Q: What does rev-vdW-DF2 give for As_Al in NiAl(100) (Al-terminated, top-plane site) (remark: this method missed its lab check on pure metals; metastable, as the impurity lies lower away from the site; reference state: run without spin, though it may be magnetic)?
A: The solute segregation energy (zero at the corresponding site 5.7 Å deep, negative where this site is more stable) is -1.78 eV.